Calculated properties

Within HSE06, an Y₂ZnO₄(311) slab (C2/m) (ZnO (out of Y₂ZnO₄) termination above Y₂O₃ (out of Y₂ZnO₄) and Y₂ZnO₄, from the bulk band edges) is found to have a valence band maximum below the vacuum level of 6.6 eV.

Within HSE06, a CaFe₃O(PO₄)₃(001) slab (P2₁/m) (O termination above O and P, from the bulk band edges) is found to have a valence band maximum below the vacuum level of 9.2 eV.

The (010) surface of NdNiB5O10 (P21/c) (ending in half a plane of O over 2 B (out of NiB2O2), O, BO (out of BO2), O (out of BO2), NiO2 (out of NiB2O2), O, half a plane of O, NdB2, O, O, O, O, NdB2, 2 O, O, NiB2O2, O, BO2 and BO2, from the bulk band edges) was studied in r2SCAN+U (remark: 4f levels left out), where its valence band maximum below the vacuum level equals 7.3 eV.

a paraelectric BaAl₂O₄(101̄1) slab (half a plane of O termination above O and Al, from the bulk band edges) was studied in r2SCAN, where its valence band maximum below the vacuum level equals 6.5 eV.

Within r2SCAN+U, a NiSnF₆(101̄1) slab (R3̄) (half a plane of Ni termination above F, from the bulk band edges) is found to have a valence band maximum below the vacuum level of 9.4 eV.

Within r2SCAN+rVV10, a Cu₂MgSnTe₄(110) slab (I4̄) (half a plane of Te termination above CuMg, from the bulk band edges) is found to have a valence band maximum below the vacuum level of 5.3 eV.

Within r2SCAN, a Cu₆SnWSe₈(110) slab (F4̄3m) (half a plane of Cu₄Se₄ termination above Cu₂SnWSe₄, from the bulk band edges) is found to have a valence band maximum below the vacuum level of 4.9 eV.

a LaCuMgFeO₆(010) slab (Pc) (O termination above O and La, from the bulk band edges) was studied in r2SCAN, where its valence band maximum below the vacuum level equals 5.7 eV.

a MnSc₂O₄(111) slab (Fd3̄m) (half a plane of Sc termination above Mn, from the bulk band edges) was studied in r2SCAN+U, where its valence band maximum below the vacuum level equals 3.5 eV.

a BaLa₂PdO₅(101) slab (P4/mbm) (La termination above 2 O, from the bulk band edges) was studied in HSE06, where its valence band maximum below the vacuum level equals 4.6 eV.

an Al₁₀Ge₂O₁₉(110) slab (Cmc2₁) (AlO₂ termination above AlO, AlO₂ and AlO₂, from the bulk band edges) was studied in HSE06, where its valence band maximum below the vacuum level equals 7.8 eV.

a Ga₇Te₁₀(112̄0) slab (R32) (Te termination above 2 Te, from the bulk band edges) was studied in HSE06, where its valence band maximum below the vacuum level equals 5.3 eV.